* RbTiCl$_{3}$ in P$\bar{6}$m2, hexagonal: r2SCAN+rVV10 formation enthalpy -2.1 eV/atom; vs experiment: RbTiCl3 (phase not stated): formation enthalpy -246.6 kcal/mol
* ErOsSi in Pnma, orthorhombic: PBE D$_{calc}$ 12.04 g/cm³, signed distance to the hull of all other phases (positive above) -6 meV per atom, DOS(E$_{F}$) 0.87 per eV per atom